Simulation summary

Formula	System	Theory	Remark	Smallest bond length d(O–O) [Å]	Longest O–O bond length [Å]	Height h above the top non-H atom of the adsorbate-free slab [Å]
hydroxylated α-cristobalite SiO2(101) (single silanols, 4.9 OH/nm²)	O atom (in C3H9O4Si; bonded to 2 O) of the adsorbed product of the step O-SiHMe(OEt)* + O3 → O-SiMe(OEt)(OOOH)* (earlier: SiHMe(OEt)2 binds at O-H and loses OEt as EtOH), 0.61 nm⁻² coverage	r2SCAN+rVV10	the product may have lower forms	1.40	1.48	2.1